formula; symmetry; system; theory; remark; result
(110)-oriented cubic Sc₂ZnGa surface; Fm3̄m, cubic; 4.7 Å film; HISS; doubtful; average DOS within approximately ±0.2 eV of the Fermi level 0.777 states/eV per atom
(010)-oriented orthorhombic Pt₆Ni₅Si surface; Cmmm, orthorhombic; 5.8 Å film; GGA-PBEsol; -; "average DOS within approximately ±0.2 eV of the Fermi level 1.496 states/eV per atom; spin polarization around the Fermi energy -39.46 %; largest atomic spin magnetic moment 0.706 μB"
tetragonal MnAuAg; I4mm, tetragonal; -; HSEsol; -; "average DOS within approximately ±0.2 eV of the Fermi level 0.297 states/eV per atom; spin polarization around the Fermi energy -21.21 %; largest atomic spin magnetic moment 4.341 μB"
(101̄0)-oriented trigonal Pd₄Cu₃Ga₂ surface; P3̄m1, trigonal; 7.2 Å film; GGA-PBEsol; -; average DOS within approximately ±0.2 eV of the Fermi level 0.375 states/eV per atom
(0001)-oriented hexagonal Pt₃Al₂ surface; P6₃/mmc, hexagonal; 13.0 Å film; r²SCAN; -; average DOS within approximately ±0.2 eV of the Fermi level 0.317 states/eV per atom
(010)-oriented triclinic La₈CuSn₂ surface; P1̄, triclinic; 12.9 Å film; r²SCAN; -; average DOS within approximately ±0.2 eV of the Fermi level 0.880 states/eV per atom
TiWCu; P4/nmm; -; LDA; -; average DOS within approximately ±0.2 eV of the Fermi level 0.523 states/eV per atom
Sc3GeS2; -; (001) film, about 11 Å thick ({110} on the underlying cubic axes), with Ga for the outermost Sc; HSE12s; -; average DOS within approximately ±0.2 eV of the Fermi level 0.270 states/eV per atom
(001)-oriented rock-salt ZrN surface; Fm3̄m, cubic; 6.8 Å film; r²SCAN; -; average DOS within approximately ±0.2 eV of the Fermi level 0.318 states/eV per atom
(101)-oriented tetragonal FrAlGe surface; P4/nmm, tetragonal; 7.9 Å film; GGA-PBEsol; -; average DOS within approximately ±0.2 eV of the Fermi level 0.093 states/eV per atom
MnCo4Ni4; -; (100) film, about 11 Å thick (on the ordered crystal's own axes), with Pt for the outermost Ni; HSE; -; "average DOS within approximately ±0.2 eV of the Fermi level 0.212 states/eV per atom; spin polarization around the Fermi energy -3.80 %; largest atomic spin magnetic moment 3.990 μB"
(110)-oriented cubic Cs₂TaBr₆ surface; Fm3̄m, cubic; 7.5 Å film; rev-vdW-DF2; -; average DOS within approximately ±0.2 eV of the Fermi level 1.320 states/eV per atom
(101)-oriented tetragonal MoGeSi surface; P4/nmm, tetragonal; 12.4 Å film; HSE; -; average DOS within approximately ±0.2 eV of the Fermi level 0.272 states/eV per atom
Sr5CaZn6; Cmmm; (100) surface, 8.0 Å film; HISS; -; average DOS within approximately ±0.2 eV of the Fermi level 0.707 states/eV per atom
(101̄0)-oriented hexagonal NiWP₂ surface; P6₃/mmc, hexagonal; 8.6 Å film; HSEsol; -; average DOS within approximately ±0.2 eV of the Fermi level 0.412 states/eV per atom
(001)-oriented monoclinic Zr₂In surface; C2/m, monoclinic; 13.8 Å film; GGA-PBEsol; -; average DOS within approximately ±0.2 eV of the Fermi level 0.972 states/eV per atom